compound	space group	case	theory	remark	result
amorphous In-Ga-Zn oxide (In:Ga:Zn = 1:4:1)	-	O atom (bonded to 3 Ga; to 1 In and 2 Ga without the defect; 2.43 Å from the defect) at interstitial H (charge -1; as a hydroxyl; nearest metals Ga at 2.4 Å, Ga at 2.7 Å, In at 2.8 Å, In at 3.0 Å and Ga at 3.1 Å)	LAK on r²SCAN geometries	such values missed their lab check; a learned potential made the glass; metals trap two of the electrons, and in HSE06 such forms are almost never as stable as charge +1	¹⁷O C_Q 2.24 MHz
HfZrO4	Pc	La on Hf's site next to Ti on Hf's site, polar orthorhombic phase, Hf and Zr in alternate (001) planes, charge 0, spin 1/2, about C1 symmetry, nucleus: Ti with 7 O at 1.86 to 2.40 Å, part of the defect, 2.16 Å from the atom with the most spin	r²SCAN on HSE06 geometries	not checked against measurements; a lower, rearranged state exists	quadrupole coupling constant eQV_zz/h for titanium-47 39.1 MHz
tetragonal SrTiO₃(001) with a SrO top layer, originally bare, after O-to-F substitution of 2.5 O per nm² at 2 F per replaced O	-	surface area of 1.21 nm² per cell	HSE06//r²SCAN+rVV10	-	highest occupied state of the slab's upper half relative to the vacuum level -6.61 eV; local LUMO energy in the slab's upper half (vacuum level as zero) -2.90 eV
(112̄8) twin grain boundary in WC-structured TaN	-	-	PBEsol + Landauer transport	the same calculation in r2SCAN missed its lab check on pure metals' clean boundaries; sensitive to the cell, as the crystal has few channels	resistance-area product 54.8 fΩ m²; mean electron reflectivity 64.2 %; Landauer conductance per unit area 0.01172 ×10¹⁵ S/m²
the aqueous cleavage of the Si-N bond of Si(NH2)F2-NHSiH3 (a cluster model of silicon nitride) by OH⁻ with N(CH3)4⁺	-	3 further explicit waters, etchant at 1 mol/L, its parts already together, associative path	LC-ωPBE-D3(BJ)/SMD//B3LYP-D4	this method missed its lab check; the change with temperature is unreliable; ωB97M-V's Si-N barriers are far below those from measured etch rates	log10 of the per-bond transition state theory rate in s⁻¹ at 80 °C with 1 M preformed etchant complex 4.7
gaseous PH2(NHtBu)	-	name: (tert-butylamino)phosphine	binary-encounter-Bethe (BEB) theory on G0W0 levels//ωB97X-D3(BJ)	not checked against measurements	⟨σ_ion v⟩ for Maxwellian electrons at kT_e = 2 eV 5e-16 m³/s; ⟨σ_ion v⟩ for Maxwellian electrons at kT_e = 3 eV 3.9e-15 m³/s; ⟨σ_ion v⟩ for Maxwellian electrons at kT_e = 5 eV 2.5e-14 m³/s; ⟨σ_ion v⟩ for Maxwellian electrons at kT_e = 10 eV 1.3e-13 m³/s
gaseous Mn(SiH3)(CO)4⁻	-	doublet, anion of: tetracarbonyl(silyl)manganese	ωB97X-D3(BJ)	-	zero point energy (ZPE) 1.606 eV
solid Au(C12H27P)(C6H9) (C12H27P has SMILES CC(C)(C)P(C(C)(C)C)C(C)(C)C, C6H9 has SMILES [C-]#CC(C)(C)C)	-	molecular crystal, P n a 2₁, 4 formula units in the unit cell	rev-vdW-DF2	-	dens. 1.624 g/cm^3; min(a, b, c) 11.130 Å; length of the second-longest crystallographic axis 12.892 Å; maximum lattice parameter, max(a, b, c) 13.694 Å; wavenumber of the lowest-lying optical phonon at the Brillouin zone center 23 1/cm
monoclinic hafnium(IV) oxide	-	complex formed by Hf-site Lu and Hf-site Y, ground-state configuration in each charge state	r²SCAN	the pair may not be bound; not checked against measurements	lowest principal value of the elastic dipole tensor for q = -2, E_F = E_VBM (positive = expansive) 13.0 eV; middle eigenvalue of the elastic dipole tensor, charge state -2, E_F at the valence band maximum (positive for lattice expansion) 16.6 eV; P_max(q = -2, E_F = E_VBM), largest eigenvalue of the elastic dipole tensor (positive = expansion) 23.0 eV
OH-terminated α-cristobalite SiO₂(101) with 4.9 OH nm⁻² as single silanols	-	reaction O-SiH2Me* + O → O-SiH2(CH2)* + OH (hydrogen abstraction by a radical; following O-H* + SiH3Me → O-SiH2Me* + H2; the grafted Si is bonded to one O of the surface), in-plane supercell area of 1.63 nm²	rev-vdW-DF2//r²SCAN+rVV10	not checked against measurements	reaction energy from separated reactants to separated products -0.13 eV
the reaction H2* → 2 H* on Al-terminated γ-TiAl(110) precovered with 11.0 Cl per nm²	-	1.37 nm² cell	optB88-vdW//rev-vdW-DF2	the same calculation in rev-vdW-DF2 missed its lab check on clean surfaces' barriers; the layer has a lower arrangement that the search missed; the barrier may be too high, as the path starts above the reactants' lowest state; the surface itself rearranges; counts from the reactant's rearranged layer; the top may be too high, as its layer is in a higher form than the reactant's; may include a further rebuilding of the surface; the layer is metastable; the saddle is mainly another motion than the bond's breaking; it binds differently on the clean surface	transition-state destabilisation relative to the clean surface, both energies referenced to the gas (positive = less stable) 0.81 eV
θ-aluminum(III) oxide	-	complex formed by Al-site Hf and Al-site Si, charge -1, spin 1/2, on the Al site with 4 O at a mean 1.77 Å and the Al site with 6 O at a mean 1.93 Å, about Cs symmetry, nucleus: Al with 6 O at 1.82 to 2.03 Å, 4.59 Å from the atom with the most spin	PBEsol on HSE06 geometries	the isotropic part lacks core polarization	²⁷Al Fermi contact coupling A_iso 54.0 MHz; ²⁷Al anisotropic hyperfine constant b (A∥ = a + 2b) 1.91 MHz
near-interface Si vacancy, SiO₂ on the polar faces of 4H SiC, model no. 4	-	interface 2: SiO₂ on C-face 4H-SiC(0001̄), depth in SiC: 1.3 Å, nearest neighbors of site: 4 C	HSE	one site in one model; one charge is only metastable; the defect moves or rebonds away from this site; this method missed its lab check	defect level (-1/-2) above E_V of 4H-SiC 3.51 eV; -1/-2 defect level measured down from the conduction-band bottom of 4H-SiC -0.38 eV; E(-1/-2) − E_V, with E_V of amorphous SiO₂ 6.01 eV; thermodynamic transition level (-1/-2), energy below the conduction band minimum of amorphous SiO₂ 1.47 eV; defect level (-2/-3) above E_V of 4H-SiC 4.25 eV; -2/-3 defect level measured down from the conduction-band bottom of 4H-SiC -1.12 eV
bare Al(111)	-	band of the C-O stretch of CO bonded to Mo (the higher in wavenumber of 2 such; one mode per cell) at the reacting site after the step Mo(CO)6 → Mo(CO)5* + CO*, 1.1 nm² cell	r²SCAN+rVV10	not checked against measurements; the product may have lower forms	I_IR per cell (E ⊥ surface) 870 km/mol
reaction Ni(CH3N(CH3)CH2C(CH3)O)(dmap)* → Ni(dmap)* + CH3N(CH3)CH2C(CH3)O* on Ni(111)	-	dmap: 1-dimethylamino-2-propoxide	r²SCAN+rVV10//rev-vdW-DF2	this method puts whole depositions too far uphill	ΔE of reaction with adsorbates at infinite separation 0.05 eV
SiHI₂ adsorbed on Ru/Si-terminated CsCl-type RuSi(110) precovered with 10.3 Si per nm²	-	in-plane cell area 0.97 nm²	r²SCAN+rVV10//rev-vdW-DF2	the same calculation in rev-vdW-DF2 missed its lab check on clean surfaces	ΔE_f (vs. HI(g), SiH₄(g), H₂(g)) -2.65 eV; coverage-induced change in adsorption energy from the clean surface (positive if weaker) 0.99 eV
diarsenic triselenide	C2/m, No. 12	Ag interstitial defect	r²SCAN+rVV10 with HSE06 band edges	a lower state may be missing; a charge may not be stable; this method missed its lab check	lowest stable charge state -3 e
sixfold-coordinated site on GaF₃(011̄2)	-	reaction GaBr2* + F* + HBr(g) → GaBr3* + HF(g) at a top Ga atom (originally bonded to 6 F), surface area of 2.01 nm² per cell	RPBE//r²SCAN+rVV10	not checked against measurements; a state may be metastable	ligand-uptake reaction energy 0.63 eV
non-crystalline Ga-Zn oxide of metal composition Ga:Zn = 5:1	-	O atom (neighbours Ga at 1.85 Å (which has 5 O), Ga at 1.87 Å (4 O), Ga at 2.02 Å (5 O); 1.45 Å from the defect) at an O vacancy (charge +2; the missing O was bonded to 3 Ga; nearest metals Ga at 1.8 Å, Ga at 2.0 Å, Ga at 2.4 Å, Ga at 3.2 Å and Ga at 3.2 Å)	r²SCAN with a full core hole	such values missed their lab check; a learned potential made the glass	O K-edge NEXAFS onset shift referenced to the same atom without the defect -0.13 eV; O K-edge XANES centroid shift (same atom, with defect minus without) 0.10 eV
MgO (bulk)	Fm-3m	etch reaction MgO(s) + 2 iPrOH(g) → Mg(OiPr)2(g) + H2O(g)	rev-vdW-DF2//r²SCAN+rVV10	only r2SCAN+rVV10 has a lab check's verdict	energy change of the overall reaction per etched atom 2.90 eV
non-crystalline In-Zn oxide of metal composition In:Zn = 5:1	-	H atom (of a hydroxyl; nearest O at 0.988 and 2.61 Å; its O has Zn at 2.02 Å (which has 4 O), In at 2.19 Å (5 O), In at 2.35 Å (6 O); H at 1.46 Å) at two interstitial H from a split H2 (charge 0; as one H on metal and a hydroxyl; the metals nearest to either H are In at 1.8 Å, Zn at 2.3 Å, In at 2.6 Å, In at 2.8 Å and In at 3.2 Å)	LAK on r²SCAN geometries	such values missed their lab check, which had only other elements; a learned potential made the glass	nuclear quadrupole coupling constant C_Q of ²H 0.225 MHz; electric field gradient asymmetry parameter 0.04
Na/Sc co-substituted wurtzite ZnO with cation-site fractions of 8.33% Na and 8.33% Sc	-	0 GPa, Zn₄₀Na₄Sc₄O₄₈ quasirandom supercell, single configuration	LDA	the same calculation in HSE06 missed its lab check	calculated E_gap (counting any defect levels) 1.0 eV
hexagonal La2O3	P-3m1	Ge on La's site next to interstitial O, charge -1, on the O site with 4 La at 2.37 to 2.45 Å, atom: O with 1 Ge at 1.80 Å and 3 La at 2.55 to 2.67 Å, 1.8 Å from the defect	r²SCAN ΔSCF	such values missed their lab check	O 1s core-level shift relative to the same site in the perfect crystal 0.90 eV; O 1s core-level shift with respect to the site-averaged pristine bulk value 1.04 eV; initial-state component of the oxygen 1s XPS chemical shift, referenced to the same crystallographic site in the defect-free host 0.67 eV; screening contribution to the O 1s binding-energy shift with respect to the corresponding site in the pristine crystal 0.23 eV
3C-SiC	F-43m	Mo on Si's site, net spin 1 μB at charge +1 and 2 μB at charge 0	HSE	such values missed their lab check	emission FWHM at 0 K for electron capture in charge state +1 0.40 eV; emission linewidth at 0 K for hole capture by the 0 charge state 0.40 eV
bare Ru(0001) surface	-	C atom (in C14H18Ru; bonded to 3 H and C; one of 2 alike) of reacted Ru(EtCp)2 (rearranged), θ = 0.99 nm⁻²	r²SCAN ΔSCF on r²SCAN+rVV10 geometries	not checked against measurements; other products may be lower; the hole is probably overscreened in this small cell; a charge-transfer final state, so the main line may lie higher	core-level C 1s binding-energy shift (relative to C bonded to 3 H and C in gaseous Ru(EtCp)2, after adding the adsorbate-free surface's work function) 0.17 eV; final-state (screening) part of the C 1s shift (relative to C bonded to 3 H and C in gaseous Ru(EtCp)2, after adding the adsorbate-free surface's work function) -1.31 eV
a-InGaZnO (In:Ga:Zn = 2:3:1)	-	O atom (bonded to 1 In and 2 Ga at 1.81 to 2.12 Å), quenched structure 4, no defects	LAK on r²SCAN geometries	such values missed their lab check; a learned potential made the glass	¹⁷O C_Q 4.39 MHz
ZnTe (space group F-43m) doped with Cl to 1.1×10²¹ cm⁻³ (6.25% substitution of Te)	-	periodic doping, neutral charge state, lattice vectors held at pristine r2SCAN+rVV10 values, SOC off	TASK on r²SCAN geometries	the same calculation in HSE06 missed its lab check	band-filling shift of the absorption edge for as many electrons in the rigid bands of the dopant-free host 0.683 eV; rigid-band conductivity effective mass of the pure host at the same free-electron density 0.304 mₑ; unscreened plasma energy E_p for an equal density of conduction electrons in the frozen band structure of the undoped crystal 2.25 eV
substitutional Fe on the Hf site in freestanding 1T-HfSe₂ monolayer	-	-	r²SCAN+rVV10	depends on the cell's size; a lower bound, as the guest's own compounds aren't counted; not checked against measurements	ΔE_f, neutral charge state, Hf-rich, Fe supplied by bcc Fe 4.57 eV; ΔE_f, neutral charge state, Se-rich, Fe supplied by bcc Fe 0.16 eV
β-Ga2O3	C2/m	Sr on Ga's site, on the Ga site with 6 O neighbours at a mean 2.00 Å, net spin 1 μB at charge 0 and 0 μB at charge -1	DD-r²SCAN	the same atoms are lower as another defect; such values missed their lab check	emission FWHM at 0 K for electron capture in charge state 0 0.58 eV
a Si dangling bond (backed by three O) with added NH2 near the interface of SiO2 on Si(110)	-	4.3 Å into the amorphous SiO2 from interface 2	HSE	one site in one model; the site was built around H, so may be tight; a lower structure may be missing; not checked against measurements	binding energy of NH₂ at the defect relative to a free NH₂ radical (positive if bound), same charge 0 before and after 4.92 eV; binding energy of NH₂ (positive for bound) referenced to the free NH₂ radical, E_F at the valence-band maximum of Si 4.08 eV; ΔE_b (positive if bound) vs. free •NH₂, E_F = (E_VBM + E_CBM)/2 of Si 4.64 eV; E_bind (gas-phase NH₂ radical reference, >0 = bound), E_F = E_CBM of Si 4.92 eV
clean tantalum (110) surface	-	ordered monolayer of the carboxylic acid C8H8O2 (R-COOH → RCOO* + ½ H2, R = benzyl), packing density 4.35 molecules/nm², 2 per supercell	optB88-vdW on rev-vdW-DF2 geometries	not checked against measurements; noisy by about 0.05 eV	work function of the bare surface 4.99 eV
the gas-phase dissociative ionization e⁻ + PtCl2(cod) → PtCl(cod)⁺ + Cl + 2 e⁻	-	cod: 1,5-cyclooctadiene	r²SCAN-D4//ωB97X-D3(BJ)	not checked against measurements	minimum energy thermochemically required for the reaction at 0 K 10.37 eV